Calculated properties

| Crystal | Symmetry | Theory | Result |
|---|---|---|---|
| SrMg4Ag | Cmcm | RPBE | energy of hydrogen adsorption with the revised Perdew–Burke–Ernzerhof (RPBE) functional -0.25 eV |
| tetragonal Y2Ge2O7 | - | HSE06 | calculated band gap 5.83 eV |